DFT results

Formula & Method & Result \\
\hline
coherent epitaxial W film on Pd(100) & r²SCAN+rVV10 & epitaxial strain vs. relaxed bcc (100) of the film material (tension > 0) -13.0 %; equi-biaxial in-plane strain referenced to volume-matched fcc (100) (positive = tensile) -2.3 % \\
pseudomorphic W on Al(110) & r²SCAN+rVV10 & equi-biaxial in-plane strain referenced to volume-matched fcc (110) (positive = tensile) 0.2 % \\
pseudomorphic Ru overlayer on bare θ-TaN(0001)-Ta & r²SCAN+rVV10 & film strain from lattice mismatch, own HCP (0001) reference (+ = tensile, − = compressive) 8.7 % \\
coherent epitaxial Hf film on Nb(100) & r²SCAN+rVV10 & equi-biaxial in-plane strain referenced to volume-matched fcc (100) (positive = tensile) 4.6 % \\
pseudomorphic Au on bare WC(0001), ending in W & r²SCAN+rVV10 & ε$_∥$ vs. own fcc (111) (+ tensile, − compressive) 0.3 % \\
coherent epitaxial Ag film on W(100) & r²SCAN+rVV10 & ε$_∥$ vs. own fcc (100) (+ tensile, − compressive) 9.7 %; biaxial misfit strain relative to bcc (100) at equal atomic volume (tensile positive) -2.3 % \\
coherent epitaxial Re film on Zr(0001) & r²SCAN+rVV10 & film strain from lattice mismatch, own HCP (0001) reference (+ = tensile, − = compressive) 17.5 % \\
coherent epitaxial Fe film on W(100) & r²SCAN+rVV10 & epitaxial strain vs. relaxed bcc (100) of the film material (tension > 0) 10.7 % \\